Computed values

* OH-terminated amorphous SiO2 (4.1 OH nm⁻²), reaction O-[C3H9Si]* + Y(MeCp)3 → O-Y(MeCp)2* + [C3H9Si]MeCp (Y(MeCp)3 = tris(methylcyclopentadienyl)yttrium) at a full inhibitor layer of (dimethylamino)trimethylsilane (bound by SiMe3(NMe2) + H* → SiC3H9* + C2H7N; 2.8 per nm²), less one molecule per cell,, 1.45 nm² cell: optB88-vdW//r2SCAN+rVV10 (remark: not checked against measurements; a higher saddle may lie on the way; from a constrained structure, not a true saddle; one patch of a glass that a learned potential made; the slab has a lower form) transition-state energy (relative to the separated reactants) 2.14 eV, activation barrier (from the adsorbed state) 3.41 eV
* OH-terminated amorphous HfO2 (6.7 OH nm⁻²), reaction FC6H4NH2* → FC6H4NH2 at a full inhibitor layer of FC6H4NH2 (bound by FC6H4NH2 + OH* → C6H5NF* + H2O; 3.3 per nm²), 1.19 nm² cell: r2SCAN+rVV10 (remark: one patch of a glass that a learned potential made; the saddle may be that of another motion) Bader charge of the reacting Hf atom at the transition state 2.67 e, Bader charge of the reacting N atom at the transition state -1.15 e
* disordered RuO2 on Ru(0001) with an OH density of 3.8 nm⁻² (ruthenium native-oxide model), inhibitor layer of pyridine (bound by pyridine → pyridine*), 1.57 nm² cell: rev-vdW-DF2//r2SCAN+rVV10 (remark: r2SCAN+rVV10 missed its lab check on layers' densities and losses; its electronic state is in doubt; one patch of a glass that a learned potential made) reaction energy per added molecule (from 0 to 0.6 per nm²) -1.49 eV
* bare Cu(111), reaction Mn(EtCp)2 → Mn(EtCp)* + EtCp* (Mn(EtCp)2 = bis(ethylcyclopentadienyl)manganese), 0.88 nm² cell: r2SCAN+rVV10 (remark: this method missed its lab check on barriers; crowded by its periodic images; the gas's spin state is unsure) transition-state energy (relative to the separated reactants) -1.52 eV
* bare Ru(0001) surface, reaction Hf(NMe2)4 → C8H23HfN4* + H* (by C-H scission; Hf(NMe2)4 = tetrakis(dimethylamido)hafnium) at a full inhibitor layer of CF3C2H4SH (bound by CF3C2H4SH → C3H4SF3* + ½ H2; 5.7 per nm²), 1.57 nm² cell, gas at 10 Pa: transition-state theory on rev-vdW-DF2//r2SCAN+rVV10 (remark: not checked against measurements; a surface atom is drawn up, over an unknown barrier; from a constrained structure, not a true saddle; the final products' energy is unknown; with estimated vibrations) log10 of the net rate per site in s⁻¹, ignoring competing reactions (150 °C) -69.4, log10 of the net rate per site in s⁻¹, ignoring competing reactions (250 °C) -57.4, log10 of the net rate per site in s⁻¹, ignoring competing reactions (350 °C) -49.2
* Si(100)-(2×1), with one OH and one H on each dimer, and every OH on the same side of the row, reaction O-H* + HfCl4 → O-HfCl3* + HCl at a full inhibitor layer of (dimethylamino)trimethylsilane (bound by SiMe3(NMe2) + H* → SiC3H9* + C2H7N; 3.4 per nm²), less one molecule per cell,, 1.18 nm² cell: optB88-vdW//r2SCAN+rVV10 (remark: not checked against measurements) reaction energy (from the separated reactants to the separated products) -0.60 eV
* bare Mo(110) surface, reaction Ta(NtBu)(NMe2)3 → C10H26N4Ta* + H* (by C-H scission; Ta(NtBu)(NMe2)3 = (tert-butylimido)tris(dimethylamido)tantalum) at a full inhibitor layer of butanethiol (bound by BuSH → C4H9S* + ½ H2; 5.9 per nm²), less one molecule per cell,, 1.54 nm² cell, gas at 10 Pa: transition-state theory on r2SCAN+rVV10 (remark: not checked against measurements; from a constrained structure, not a true saddle; with estimated vibrations) log10 of the reaction probability per collision (250 °C) -34.7
* a-Si3N4 with an areal density of 4.3 per nm² for NH2 and 4.3 per nm² for NH, bis(ethylcyclopentadienyl)ruthenium adsorbed on a full inhibitor layer of (3-aminopropyl)triethoxysilane (bound by APTES → SiC9H22NO3* + H*; 1.7 per nm²), 1.16 nm² cell: transition-state theory on HSE06-D3(BJ)//r2SCAN+rVV10 (remark: not checked against measurements; one patch of a glass that a learned potential made; the reference layer relaxed to a lower form; the slab has a lower form; with estimated vibrations) Arrhenius activation energy of molecular desorption (250 °C) 0.79 eV, log10 of the rate constant of molecular desorption in s⁻¹ (150 °C) 8.8, log10 of the rate constant of molecular desorption in s⁻¹ (250 °C) 10.6, log10 of the rate constant of molecular desorption in s⁻¹ (350 °C) 11.8
* clean TiN(100) surface, reaction Ru(acac)2(CO)2 → C12H13O6Ru* + H* (by C-H scission, with the H going to the surface's N; Ru(acac)2(CO)2 = bis(acetylacetonato)dicarbonylruthenium) at a full inhibitor layer of aniline (bound by aniline → C6H6N* + ½ H2; 4.5 per nm²), less one molecule per cell,, 1.78 nm² cell: optB88-vdW//r2SCAN+rVV10 (remark: not checked against measurements; an unconfirmed saddle) transition-state energy (relative to the separated reactants) 1.01 eV, activation barrier (from the adsorbed state) 2.06 eV, shift of the transition-state energy by the inhibitor (inhibited less uninhibited surface, each at its best site) 2.90 eV
* clean distorted cubic-phase TaN(100), reaction Ru(acac)3 → C15H20O6Ru* + H* (by C-H scission, on the surface's metal atoms; Ru(acac)3 = tris(acetylacetonato)ruthenium), 1.54 nm² cell: r2SCAN+rVV10 (remark: crowded by its periodic images; the ideal slab's distortion is peculiar to this cell) Bader charge of the reacting C atom at the transition state -0.02 e, Bader charge of the reacting H atom at the transition state -0.30 e
* bare W(110) surface, reaction MoO2(acac)2 → MoO(acac)2* + O* (MoO2(acac)2 = bis(acetylacetonato)dioxomolybdenum) at a full inhibitor layer of acetic acid (bound by AcOH → C2H3O2* + ½ H2; 7.4 per nm²), less one molecule per cell,, 1.48 nm² cell: r2SCAN+rVV10 (remark: not checked against measurements; from a constrained structure, not a true saddle; its electronic state is in doubt; the inhibitors move aside, over an unknown barrier) transition-state energy (relative to the separated reactants) 0.43 eV, activation barrier (from the adsorbed state) 1.22 eV, shift of the transition-state energy by the inhibitor (inhibited less uninhibited surface, each at its best site) 6.69 eV
* rutile SnO2(110) terminated by 4.7 terminal and 4.7 bridging OH groups per nm², MoO2Cl2 adsorbed, 1.29 nm² cell, gas at 10 Pa: transition-state theory on ωB97M-V//r2SCAN+rVV10 (remark: not checked against measurements; sensitive to the slab's thickness) log10 of the equilibrium fractional coverage by the intact molecule, ignoring reactions (250 °C) -3.9